First-principles data

Crystal, System, Method, Remark, Height of the mobile cation above the layer's middle at s = 0.36 Å [Å], Height of the mobile cation above the layer's middle at s = 0.65 Å [Å], Height of the mobile cation above the layer's middle at s = 1.05 Å [Å], Height of the mobile cation above the layer's middle at s = 1.49 Å [Å], Height of the mobile cation above the layer's middle at s = 1.74 Å [Å], Height of the mobile cation above the layer's middle at s = 2.01 Å [Å]
CuInP2S6 monolayer (CuInP2S6-type), "at +2% biaxial strain, uniform polarization reversal at fixed lattice, starting with the dipole pointing up, s is the path length over all atoms", r²SCAN+rVV10, not checked against measurements, 1.12, 0.90, 0.55, 0.25, 0.21, 0.00